crystal & symmetry & system & method & remark & result \\
\hline
MnAgIn2Se3S & Cm & - & PBEsol & - & total magnetic moment per atom 0.53 μB/atom \\
Sr2Cu3Ga4Ge & P-4m2 & - & r2SCAN & - & DOS near E$_{F}$ (about ±0.4 eV) 0.380 states/eV per atom \\
orthorhombic Mg$_{6}$Ga$_{5}$Al & Immm & - & MACE-MPA-0 (machine-learned potential) & without LO-TO splitting & highest optical phonon frequency at Γ 231 1/cm \\
Hf5TiC6 & P4/mmm & - & r2SCAN+rVV10 & - & DOS near E$_{F}$ (about ±0.4 eV) 0.129 states/eV per atom \\
tetragonal AcZnAsO & P4/nmm & (101) surface, film 7.6 angstroms in thickness & r2SCAN & - & electron affinity χ 1.50 eV \\
Ni2Pt2Ag5 & Immm & - & EAM (force field) & - & isotropic shear modulus μ (Hill approximation) 46.22 GPa; E$_{Hill}$ 124.7 GPa; highest Gamma-point phonon wavenumber of the calculated cell 196.2 1/cm; excess enthalpy over a mechanical mixture of I4/mmm Ni$_{4}$Ag$_{5}$ and I4/mmm Pt$_{4}$Ag$_{5}$ -1.181 meV/atom; Poisson's ratio (Voigt–Reuss–Hill average) 0.349; polycrystalline longitudinal sound velocity 3.938 km s⁻¹ \\
monoclinic Nb$_{3}$MoWAl & Cm & - & PBEsol & - & calculated energy gap 0.00 eV \\
rock-salt SrS & Fm-3m & (001) surface, 17.9 Å film & AM05 & - & electron affinity χ 1.67 eV \\
monoclinic BaSiP$_{2}$O$_{8}$ & C2/m & point defect Sb$_{\mathrm{P}}$, 1 out of 8 & r2SCAN+D3(BJ) & doubtful: the cell isn't fully relaxed & energy of substitution 5.71 eV \\
rhombohedral CaC$_{6}$ & - & point defect Zr$_{\mathrm{Ca}}$, 1 out of 8 & HISS & - & DOS near E$_{F}$ (about ±0.4 eV) 0.143 states/eV per atom \\
tetragonal Mg$_{2}$CdZnS$_{4}$ & I$\bar{4}$2m & point defect Ag$_{\mathrm{Cd}}$, 1 out of 5 & HSE06 & - & calculated widest gap in the density of states around E$_{F}$ 2.415 eV; calculated energy gap between occupied and unoccupied states 0.681 eV; net spin magnetization integrated over the cell 1 μB; largest single-site spin moment (m$_{max}$) 0.244 μB \\
tetragonal Cs$_{4}$RuO$_{4}$ & I4/m & - & r2SCAN+D3(BJ) & not the ground state; doubtful & hole effective mass (harmonic mean over directions) 3.136 m0 \\
Y3Si4 & Cmcm & Ga substituting for Si (next to 2 Si), 1 in 16 & PET-OMat-S (machine-learned potential) & - & energy of substitution 0.36 eV \\
orthorhombic NaLaHf$_{2}$O$_{6}$ & Imm2 & point defect La$_{\mathrm{Hf}}^{×}$, 30-atom simulation cell, with respect to the elemental phases & r2SCAN & - & defect formation energy 5.04 eV \\
CeC2 & - & (110) film, about 10 Å thick, with Ca for the outermost Ce & PBEsol & - & electron work function 3.19 eV \\
tetragonal FePt$_{2}$ & I4/mmm & (101) surface, film 13.2 angstroms in thickness & r2SCAN & - & total magnetic moment per atom 1.32 μB/atom \\
trigonal Zr$_{2}$Ni$_{3}$CuGa$_{2}$ & P3m1 & (11$\bar{2}$0) surface, film 4.1 angstroms in thickness & SevenNet-0 (machine-learned potential) & - & surface energy 1.51 J m⁻² \\
tetragonal Ti$_{3}$Ni$_{5}$ & P4/mmm & (110) surface, film 10.8 angstroms in thickness & HSE06 & doubtful: it includes the strain energy of another functional's geometry & surface energy 1.98 J m⁻² \\
monoclinic LaTeO$_{4}$F & C2/m & point defect V$_{\mathrm{Te}}^{×}$, cell size N$_{atoms}$ = 28 & PBEsol & - & net spin magnetization integrated over the cell 2 μB; largest single-site spin moment (m$_{max}$) 0.642 μB \\
orthorhombic SnGe$_{5}$ & Pmm2 & point defect Ge$_{\mathrm{Sn}}^{×}$, cell size N$_{atoms}$ = 24 & vdW-DF3-opt1 & - & DOS near E$_{F}$ (about ±0.4 eV) 0.073 states/eV per atom \\
Hf4CoAg & P4/mmm & (101) surface, 9.1 Å film & r2SCAN & doubtful & surface energy 2.26 J m⁻² \\
monoclinic Ti$_{8}$Ir$_{2}$Ga & C2/m & - & r2SCAN & - & DOS near E$_{F}$ (about ±0.4 eV) 0.986 states/eV per atom \\
tetragonal ScPt$_{2}$Zn & P4/mmm & (110) surface, film 9.3 angstroms in thickness & HSE06 & doubtful & electron work function 4.30 eV \\
tetragonal lead squarate & I4$_{1}$/amd & point defect O$_{\mathrm{i}}^{×}$, 36-atom simulation cell, with respect to the elemental phases & MACE-MPA-0 (machine-learned potential) & - & defect formation energy 1.64 eV \\